Relaxed structures from a DFT study of interstitial Be at the threading edge (a-type) dislocation in GaN (P63mc)

They can include metastable forms and reference structures, such as a clean host or a free molecule. Learned potentials proposed many of the starting structures, and made any amorphous part.

The defect in the dipole's cell (BeGa340N340, charge -2), relaxed in r2SCAN:
681
Lattice="27.1054 0 -0.0001 1.511 27.6512 -0.0001 0 0 10.3674" pbc="T T T"
Ga 19.519 1.505 0.005
Ga 16.199 1.574 0.003
Ga 22.847 1.568 0.003
Ga 12.818 1.768 0.004
Ga 26.249 1.759 0.004
Ga 2.557 1.945 0.004
Ga 9.423 1.953 0.004
Ga 5.994 2.131 0.001
Ga 17.887 4.27 0.002
Ga 21.155 4.259 0.002
Ga 24.453 4.341 0
Ga 14.603 4.369 0.001
Ga 4.119 4.739 0.005
Ga 7.867 4.754 0.006
Ga 19.522 7.007 0
Ga 22.711 7.032 0
Ga 16.342 7.067 0
Ga 13.175 7.2 -0.001
Ga 1.94 7.351 0
Ga 10.046 7.396 0.001
Ga 17.978 9.814 -0.001
Ga 14.918 9.94 0.002
Ga 24.152 9.861 0
Ga 27.187 10.04 0.003
Ga 11.9 10.121 0.004
Ga 3.009 10.367 0
Ga 8.97 10.406 0.001
Ga 13.505 12.887 0
Ga 1.441 13.046 0
Ga 10.53 13.111 0.003
Ga 4.451 13.254 0.003
Ga 7.515 13.274 0.004
Ga 12.079 15.849 0.002
Ga 2.899 15.959 0.002
Ga 5.971 16.042 0.005
Ga 9.047 16.001 0.006
Ga 10.613 18.734 0.004
Ga 4.393 18.784 0.004
Ga 7.508 18.804 0.005
Ga 21.002 20.817 0.006
Ga 12.255 21.449 0.002
Ga 2.735 21.493 0.001
Ga 9.094 21.541 0.004
Ga 5.913 21.557 0.004
Ga 14.062 24.095 0.001
Ga 28.027 24.125 0
Ga 10.774 24.238 0.002
Ga 4.227 24.256 0.002
Ga 7.504 24.293 0.003
Ga 19.356 26.39 0.002
Ga 22.703 26.396 0.002
Ga 15.917 26.663 0.005
Ga 26.164 26.677 0.005
Ga 2.461 26.859 0.003
Ga 12.534 26.851 0.004
Ga 5.84 27.007 0.002
Ga 9.168 27.003 0.002
Ga 21.023 23.314 0.064
N 19.568 18.075 1.744
N 17.978 9.813 1.945
N 21.074 9.781 1.943
N 14.908 9.946 1.949
N 24.164 9.859 1.944
N 27.206 10.048 1.946
N 11.879 10.133 1.949
N 3.034 10.368 1.929
N 8.942 10.408 1.93
N 5.987 10.642 1.907
N 19.524 12.565 1.928
N 22.57 12.589 1.928
N 16.5 12.7 1.938
N 25.581 12.771 1.937
N 13.506 12.903 1.946
N 1.436 13.056 1.939
N 10.531 13.122 1.942
N 4.438 13.282 1.934
N 7.526 13.302 1.935
N 21.035 15.297 1.888
N 18.038 15.424 1.917
N 24.027 15.472 1.922
N 15.072 15.673 1.939
N 26.981 15.771 1.936
N 12.08 15.866 1.944
N 2.891 15.977 1.941
N 9.055 16.018 1.945
N 5.971 16.056 1.944
N 22.486 18.122 1.889
N 16.668 18.437 1.925
N 25.382 18.489 1.923
N 13.664 18.61 1.942
N 1.303 18.686 1.94
N 10.611 18.748 1.948
N 4.393 18.793 1.948
N 7.509 18.813 1.95
N 18.498 21.138 1.931
N 23.551 21.173 1.935
N 19.52 1.506 1.972
N 16.192 1.57 1.971
N 22.856 1.559 1.97
N 12.811 1.746 1.97
N 26.256 1.732 1.969
N 2.564 1.921 1.971
N 9.415 1.933 1.971
N 5.993 2.098 1.978
N 17.884 4.264 1.965
N 21.16 4.251 1.965
N 24.466 4.329 1.965
N 14.591 4.361 1.966
N 0.727 4.498 1.968
N 11.243 4.533 1.969
N 4.166 4.712 1.976
N 7.817 4.729 1.977
N 19.523 7.003 1.957
N 22.727 7.026 1.956
N 16.327 7.066 1.958
N 25.947 7.141 1.958
N 13.125 7.203 1.96
N 2.088 7.358 1.957
N 9.894 7.407 1.958
N 5.21 7.792 1.957
N 6.779 7.802 1.958
N 15.418 21.302 1.953
N 26.649 21.346 1.952
N 2.719 21.487 1.954
N 9.098 21.539 1.956
N 12.271 21.45 1.955
N 5.91 21.553 1.956
N 21.03 23.617 2.047
N 17.446 23.881 1.972
N 24.626 23.906 1.969
N 14.085 24.074 1.963
N 28.004 24.095 1.962
N 4.221 24.236 1.962
N 10.782 24.222 1.963
N 7.505 24.279 1.963
N 19.34 26.428 1.978
N 22.722 26.429 1.977
N 15.915 26.637 1.97
N 26.166 26.642 1.969
N 2.462 26.828 1.966
N 12.533 26.826 1.967
N 5.836 26.982 1.969
N 9.171 26.981 1.969
Ga 19.843 19.862 2.347
Ga 22.175 19.95 2.415
Ga 20.999 17.111 2.505
Ga 18.081 17.27 2.521
Ga 17.849 0.632 2.595
Ga 21.191 0.633 2.595
Ga 14.467 0.816 2.598
Ga 24.589 0.819 2.598
Ga 0.892 1.008 2.598
Ga 11.079 1.007 2.598
Ga 4.309 1.181 2.595
Ga 7.677 1.181 2.595
Ga 16.222 3.416 2.596
Ga 19.519 3.352 2.597
Ga 22.824 3.403 2.596
Ga 12.885 3.583 2.597
Ga 26.18 3.565 2.597
Ga 2.479 3.757 2.601
Ga 9.5 3.771 2.601
Ga 5.994 3.973 2.602
Ga 17.912 6.109 2.596
Ga 21.131 6.095 2.595
Ga 14.693 6.205 2.596
Ga 24.364 6.17 2.594
Ga 0.52 6.333 2.595
Ga 11.454 6.372 2.596
Ga 3.813 6.532 2.597
Ga 8.177 6.551 2.599
Ga 19.519 8.847 2.593
Ga 16.407 8.911 2.596
Ga 22.643 8.869 2.594
Ga 13.33 9.049 2.599
Ga 25.747 8.98 2.597
Ga 1.694 9.184 2.601
Ga 10.294 9.239 2.602
Ga 4.609 9.548 2.596
Ga 7.378 9.563 2.596
Ga 21.054 11.619 2.585
Ga 17.982 11.655 2.588
Ga 24.12 11.698 2.589
Ga 14.95 11.795 2.593
Ga 27.145 11.893 2.594
Ga 11.949 11.988 2.596
Ga 3.004 12.19 2.596
Ga 8.974 12.23 2.597
Ga 5.987 12.398 2.597
Ga 19.512 14.396 2.57
Ga 22.561 14.418 2.573
Ga 16.504 14.544 2.584
Ga 25.576 14.608 2.586
Ga 13.525 14.756 2.591
Ga 1.437 14.89 2.592
Ga 10.529 14.956 2.596
Ga 4.447 15.087 2.598
Ga 7.507 15.107 2.599
Ga 24.008 17.299 2.569
Ga 15.128 17.524 2.581
Ga 26.943 17.612 2.583
Ga 12.108 17.705 2.592
Ga 2.869 17.802 2.594
Ga 9.049 17.843 2.597
Ga 5.956 17.878 2.597
Ga 16.915 20.251 2.596
Ga 25.143 20.305 2.594
Ga 13.811 20.441 2.59
Ga 1.161 20.51 2.592
Ga 4.328 20.62 2.594
Ga 7.503 20.642 2.595
Ga 10.668 20.578 2.594
Ga 19.111 22.882 2.582
Ga 22.948 22.926 2.578
Ga 15.714 23.116 2.584
Ga 26.363 23.158 2.584
Ga 2.59 23.314 2.591
Ga 12.403 23.279 2.591
Ga 5.872 23.386 2.593
Ga 9.133 23.372 2.593
Ga 21.028 25.494 2.597
Ga 17.58 25.699 2.595
Ga 24.491 25.722 2.595
Ga 14.185 25.898 2.595
Ga 27.904 25.918 2.594
Ga 4.177 26.071 2.594
Ga 7.504 26.119 2.594
Ga 10.825 26.058 2.594
N 21.031 17.031 4.441
N 20.227 19.871 4.405
N 21.816 19.893 4.425
N 17.914 6.113 4.55
N 21.125 6.101 4.549
N 14.715 6.206 4.549
N 24.342 6.175 4.548
N 0.441 6.324 4.545
N 11.537 6.36 4.547
N 3.557 6.491 4.526
N 8.438 6.509 4.527
N 19.516 8.837 4.539
N 16.407 8.898 4.54
N 22.639 8.859 4.538
N 13.345 9.033 4.541
N 25.733 8.967 4.538
N 1.657 9.164 4.536
N 10.334 9.215 4.538
N 4.537 9.533 4.508
N 7.452 9.548 4.508
N 17.97 11.631 4.528
N 21.054 11.597 4.526
N 24.132 11.676 4.529
N 14.941 11.775 4.536
N 27.152 11.877 4.534
N 11.942 11.965 4.539
N 3.002 12.183 4.527
N 8.978 12.223 4.53
N 5.988 12.361 4.517
N 19.5 14.359 4.507
N 22.58 14.382 4.509
N 16.493 14.525 4.524
N 25.587 14.596 4.524
N 13.511 14.732 4.535
N 1.447 14.877 4.531
N 10.519 14.943 4.537
N 4.455 15.069 4.531
N 7.499 15.089 4.533
N 18.08 17.254 4.467
N 23.99 17.297 4.5
N 15.131 17.504 4.529
N 26.933 17.6 4.527
N 12.106 17.692 4.539
N 2.867 17.792 4.537
N 9.043 17.832 4.541
N 5.952 17.87 4.54
N 17.081 20.24 4.544
N 24.981 20.296 4.54
N 13.861 20.437 4.545
N 28.216 20.509 4.545
N 4.312 20.622 4.547
N 7.5 20.643 4.548
N 10.679 20.577 4.548
N 15.736 23.126 4.548
N 26.342 23.17 4.547
N 17.844 0.671 4.567
N 21.196 0.674 4.566
N 14.465 0.845 4.562
N 24.59 0.851 4.561
N 0.892 1.037 4.561
N 11.078 1.032 4.562
N 4.314 1.213 4.566
N 7.671 1.212 4.566
N 16.22 3.437 4.559
N 19.519 3.375 4.559
N 22.825 3.428 4.558
N 12.89 3.599 4.559
N 26.174 3.586 4.558
N 2.467 3.772 4.565
N 9.512 3.783 4.566
N 5.994 4.033 4.577
N 19.172 22.926 4.561
N 22.896 22.958 4.554
N 2.582 23.328 4.552
N 12.409 23.289 4.553
N 5.87 23.398 4.553
N 9.133 23.383 4.553
N 21.03 25.56 4.583
N 17.587 25.733 4.562
N 24.484 25.756 4.561
N 14.187 25.921 4.559
N 27.902 25.945 4.558
N 4.18 26.097 4.559
N 7.503 26.139 4.558
N 10.82 26.081 4.559
Ga 4.883 7.71 5.092
Ga 7.109 7.724 5.093
Ga 19.643 18.116 5.136
Ga 22.398 18.132 5.145
Ga 19.519 1.523 5.189
Ga 16.194 1.589 5.19
Ga 22.853 1.582 5.189
Ga 12.82 1.762 5.188
Ga 26.246 1.752 5.188
Ga 2.554 1.94 5.187
Ga 9.425 1.948 5.188
Ga 5.994 2.127 5.184
Ga 17.885 4.275 5.186
Ga 21.157 4.265 5.186
Ga 24.456 4.345 5.185
Ga 14.6 4.372 5.185
Ga 0.704 4.51 5.183
Ga 11.268 4.54 5.183
Ga 4.118 4.737 5.189
Ga 7.867 4.752 5.19
Ga 19.522 7.008 5.184
Ga 22.712 7.033 5.184
Ga 16.34 7.068 5.184
Ga 25.9 7.145 5.183
Ga 13.174 7.202 5.183
Ga 1.939 7.351 5.184
Ga 10.046 7.396 5.185
Ga 17.977 9.812 5.184
Ga 21.07 9.781 5.183
Ga 14.917 9.941 5.186
Ga 24.156 9.857 5.185
Ga 27.186 10.044 5.186
Ga 11.9 10.123 5.188
Ga 3.008 10.37 5.184
Ga 8.97 10.407 5.185
Ga 5.989 10.568 5.173
Ga 19.519 12.563 5.176
Ga 22.571 12.585 5.178
Ga 16.501 12.701 5.18
Ga 25.579 12.77 5.181
Ga 13.505 12.89 5.184
Ga 1.439 13.051 5.184
Ga 10.529 13.114 5.188
Ga 4.449 13.257 5.187
Ga 7.515 13.276 5.188
Ga 21.031 15.294 5.169
Ga 18.055 15.448 5.166
Ga 24.009 15.48 5.171
Ga 15.079 15.659 5.18
Ga 26.977 15.763 5.18
Ga 12.08 15.852 5.187
Ga 2.894 15.964 5.187
Ga 5.969 16.044 5.189
Ga 9.047 16.003 5.19
Ga 16.731 18.4 5.177
Ga 25.331 18.47 5.182
Ga 13.694 18.593 5.186
Ga 1.277 18.673 5.186
Ga 10.619 18.736 5.189
Ga 4.382 18.786 5.188
Ga 7.507 18.805 5.19
Ga 18.833 21.085 5.169
Ga 23.228 21.127 5.161
Ga 15.538 21.281 5.172
Ga 26.533 21.332 5.174
Ga 12.315 21.442 5.183
Ga 2.676 21.486 5.183
Ga 9.108 21.538 5.186
Ga 5.899 21.554 5.186
Ga 21.027 23.667 5.204
Ga 17.495 23.877 5.177
Ga 24.575 23.905 5.177
Ga 14.117 24.074 5.182
Ga 27.973 24.102 5.182
Ga 4.209 24.246 5.185
Ga 10.794 24.229 5.185
Ga 7.505 24.288 5.186
Ga 19.345 26.456 5.2
Ga 22.715 26.461 5.2
Ga 15.932 26.649 5.19
Ga 26.148 26.659 5.189
Ga 2.45 26.847 5.187
Ga 12.544 26.839 5.187
Ga 5.837 27 5.186
Ga 9.171 26.997 5.186
N 19.563 18.127 7.033
N 17.885 4.263 7.149
N 21.16 4.25 7.149
N 24.465 4.328 7.15
N 19.523 7.004 7.14
N 22.726 7.027 7.14
N 16.327 7.066 7.142
N 25.946 7.142 7.142
N 13.126 7.204 7.144
N 2.088 7.359 7.14
N 9.894 7.407 7.142
N 5.21 7.792 7.14
N 6.779 7.802 7.141
N 17.978 9.816 7.129
N 21.074 9.783 7.127
N 14.909 9.948 7.133
N 24.163 9.862 7.129
N 27.206 10.049 7.129
N 11.879 10.133 7.133
N 3.034 10.368 7.112
N 8.943 10.408 7.114
N 5.987 10.642 7.09
N 19.524 12.571 7.111
N 22.567 12.596 7.114
N 16.503 12.705 7.121
N 25.579 12.773 7.119
N 13.507 12.903 7.129
N 1.435 13.056 7.122
N 10.532 13.122 7.126
N 4.438 13.282 7.118
N 7.526 13.302 7.119
N 21.031 15.326 7.093
N 18.042 15.446 7.099
N 24.022 15.478 7.1
N 15.073 15.672 7.121
N 26.98 15.772 7.12
N 12.081 15.866 7.128
N 2.89 15.977 7.125
N 9.055 16.018 7.128
N 5.971 16.056 7.128
N 22.471 18.145 7.055
N 16.677 18.419 7.11
N 25.378 18.484 7.113
N 13.668 18.608 7.127
N 1.299 18.684 7.125
N 10.612 18.747 7.132
N 4.392 18.792 7.131
N 7.509 18.812 7.133
N 18.558 21.103 7.084
N 23.493 21.145 7.072
N 15.425 21.303 7.109
N 26.635 21.346 7.112
N 12.275 21.449 7.131
N 2.714 21.486 7.13
N 9.099 21.539 7.137
N 5.909 21.553 7.136
N 17.437 23.875 7.128
N 24.633 23.899 7.127
N 14.084 24.072 7.139
N 28.004 24.093 7.138
N 4.22 24.235 7.143
N 10.782 24.221 7.143
N 7.505 24.279 7.145
N 2.462 26.827 7.149
N 12.533 26.825 7.149
N 19.52 1.502 7.156
N 16.194 1.566 7.157
N 22.854 1.556 7.157
N 12.812 1.745 7.153
N 26.256 1.73 7.152
N 2.564 1.92 7.154
N 9.416 1.932 7.154
N 5.993 2.098 7.161
N 14.592 4.36 7.151
N 0.727 4.498 7.151
N 11.244 4.533 7.153
N 4.166 4.712 7.16
N 7.817 4.729 7.161
N 21.036 23.576 7.178
N 19.342 26.416 7.172
N 22.721 26.419 7.172
N 15.915 26.633 7.152
N 26.166 26.639 7.15
N 5.836 26.981 7.152
N 9.171 26.98 7.152
Ga 16.916 20.25 7.74
Ga 25.131 20.309 7.746
Ga 17.853 0.622 7.789
Ga 21.188 0.623 7.788
Ga 14.468 0.814 7.782
Ga 24.589 0.817 7.781
Ga 0.892 1.008 7.781
Ga 11.079 1.007 7.781
Ga 4.309 1.181 7.778
Ga 7.677 1.181 7.778
Ga 19.519 3.348 7.782
Ga 16.224 3.413 7.782
Ga 22.822 3.401 7.781
Ga 12.885 3.582 7.781
Ga 26.18 3.564 7.781
Ga 2.479 3.757 7.785
Ga 9.5 3.771 7.785
Ga 5.994 3.973 7.785
Ga 17.912 6.108 7.78
Ga 21.13 6.094 7.779
Ga 14.694 6.205 7.78
Ga 24.364 6.17 7.779
Ga 0.52 6.333 7.779
Ga 11.455 6.372 7.779
Ga 3.812 6.532 7.78
Ga 8.177 6.552 7.782
Ga 19.52 8.848 7.778
Ga 16.408 8.912 7.78
Ga 22.642 8.87 7.778
Ga 13.331 9.05 7.783
Ga 25.746 8.982 7.781
Ga 1.693 9.184 7.784
Ga 10.294 9.239 7.785
Ga 4.608 9.548 7.779
Ga 7.378 9.563 7.779
Ga 21.052 11.622 7.771
Ga 17.984 11.658 7.774
Ga 24.119 11.701 7.775
Ga 14.953 11.797 7.778
Ga 27.143 11.895 7.776
Ga 11.95 11.987 7.78
Ga 3.004 12.19 7.779
Ga 8.974 12.23 7.781
Ga 5.987 12.398 7.781
Ga 19.509 14.403 7.76
Ga 22.56 14.427 7.764
Ga 16.509 14.55 7.77
Ga 25.571 14.612 7.769
Ga 13.526 14.756 7.776
Ga 1.436 14.89 7.776
Ga 10.53 14.956 7.78
Ga 4.447 15.087 7.781
Ga 7.507 15.107 7.782
Ga 21.007 17.14 7.776
Ga 18.081 17.275 7.805
Ga 23.991 17.307 7.758
Ga 15.129 17.521 7.776
Ga 26.941 17.61 7.775
Ga 12.109 17.705 7.778
Ga 2.868 17.802 7.778
Ga 9.049 17.843 7.781
Ga 5.955 17.878 7.78
Ga 19.854 19.89 7.831
Ga 22.15 19.959 7.752
Ga 13.814 20.444 7.765
Ga 1.156 20.512 7.764
Ga 4.326 20.621 7.773
Ga 7.502 20.642 7.776
Ga 10.669 20.579 7.773
Ga 19.045 22.856 7.801
Ga 23.006 22.897 7.796
Ga 15.702 23.112 7.767
Ga 26.373 23.154 7.766
Ga 2.592 23.313 7.77
Ga 12.4 23.278 7.77
Ga 5.873 23.385 7.774
Ga 9.132 23.372 7.774
Ga 21.029 25.443 7.817
Ga 17.575 25.69 7.782
Ga 24.496 25.712 7.78
Ga 14.184 25.896 7.776
Ga 27.906 25.916 7.776
Ga 4.178 26.071 7.776
Ga 7.504 26.119 7.776
Ga 10.824 26.058 7.776
N 14.459 0.854 9.744
N 24.597 0.864 9.743
N 0.896 1.046 9.744
N 11.074 1.041 9.745
N 4.315 1.218 9.749
N 7.67 1.217 9.749
N 16.224 3.428 9.744
N 19.519 3.363 9.744
N 22.821 3.419 9.743
N 12.889 3.603 9.742
N 26.175 3.59 9.741
N 2.469 3.776 9.748
N 9.511 3.787 9.749
N 17.915 6.11 9.734
N 21.124 6.098 9.733
N 14.717 6.204 9.733
N 24.34 6.173 9.732
N 0.441 6.326 9.728
N 11.537 6.361 9.73
N 3.557 6.492 9.709
N 8.438 6.51 9.711
N 19.517 8.836 9.723
N 16.409 8.898 9.724
N 22.637 8.859 9.722
N 13.346 9.031 9.725
N 25.731 8.968 9.722
N 1.658 9.162 9.719
N 10.334 9.215 9.722
N 4.538 9.531 9.691
N 7.453 9.547 9.692
N 17.974 11.633 9.713
N 21.053 11.6 9.71
N 24.124 11.682 9.714
N 14.942 11.772 9.72
N 27.155 11.869 9.717
N 11.942 11.962 9.723
N 3.004 12.18 9.71
N 8.978 12.221 9.713
N 5.99 12.359 9.701
N 19.501 14.367 9.689
N 22.563 14.406 9.695
N 16.493 14.521 9.707
N 25.598 14.577 9.707
N 13.508 14.726 9.72
N 1.455 14.868 9.714
N 10.517 14.939 9.72
N 4.459 15.065 9.715
N 7.5 15.086 9.716
N 20.921 17.15 9.69
N 18.128 17.26 9.717
N 24.022 17.255 9.685
N 15.12 17.49 9.717
N 26.966 17.58 9.714
N 12.095 17.685 9.723
N 2.885 17.783 9.72
N 9.04 17.828 9.724
N 5.958 17.866 9.723
N 22.505 19.867 9.68
N 16.769 20.229 9.68
N 25.289 20.288 9.69
N 13.753 20.433 9.72
N 1.219 20.504 9.718
N 4.347 20.619 9.726
N 7.5 20.64 9.729
N 10.644 20.574 9.727
N 18.849 22.88 9.716
N 23.211 22.938 9.713
N 15.627 23.139 9.734
N 26.447 23.185 9.733
N 2.619 23.335 9.734
N 12.37 23.296 9.735
N 5.878 23.4 9.735
N 9.123 23.386 9.736
N 17.552 25.746 9.746
N 24.521 25.778 9.744
N 14.168 25.938 9.741
N 27.921 25.963 9.74
N 4.187 26.105 9.742
N 7.503 26.144 9.741
N 10.813 26.089 9.742
N 17.85 0.637 9.756
N 21.189 0.64 9.755
N 5.994 4.036 9.761
N 19.566 19.711 9.758
N 21.029 25.414 9.785
Ga 4.883 7.71 10.276
Ga 7.109 7.725 10.277
Ga 21.008 15.368 10.327
Ga 18.058 15.467 10.346
Be 19.553 18.067 10.315
Ga 22.415 18.108 10.333
Ga 16.744 18.395 10.345
Ga 25.362 18.461 10.346
Ga 18.384 21.07 10.325
Ga 23.685 21.162 10.337
Ga 0.704 4.512 10.366
Ga 11.267 4.542 10.366
Ga 25.898 7.144 10.366
Ga 21.07 9.784 10.366
Ga 5.989 10.566 10.357
Ga 19.521 12.575 10.359
Ga 22.561 12.602 10.359
Ga 16.503 12.702 10.363
Ga 25.583 12.76 10.365
Ga 24.023 15.464 10.355
Ga 15.079 15.655 10.36
Ga 26.985 15.752 10.362
Ga 13.685 18.588 10.365
Ga 1.3 18.67 10.365
Ga 15.37 21.3 10.365
Ga 26.703 21.354 10.365
Ga 17.379 23.895 10.362
Ga 24.693 23.938 10.36
